DFT results

Task: estimate the r2SCAN+rVV10//rev-vdW-DF2 result for the surface reaction SiH3Cl(ads) → SiH2Cl(ads) + H(ads) on Ni/Si-terminated NiSi(111) initially covered with 6.9 Cl adatoms per nm² (lateral cell area: 1.16 nm²) (remark: the same calculation in rev-vdW-DF2 missed its lab check on clean surfaces' barriers; the layer rearranges into a higher form than its reference, and a lower one may exist).
Answer: reverse activation barrier from the separately adsorbed products 0.81 eV